DFT results

Formula & Symmetry & Theory & Remark & Result \\
\hline
calcium tellurite & P2$_{1}$ & DFT-r2SCAN & signs depend on the cell's orientation & piezoelectric stress constant (e$_{34}$) -0.09 C/m2; piezoelectric stress constant (e$_{36}$) 0.08 C/m2 \\
AgHfS$_{4}$Sc & Imma & DFT-r2SCAN & - & shortest Ag–S distance 2.49 Å; shortest Hf–S distance 2.53 Å; shortest Sc–S distance 2.58 Å \\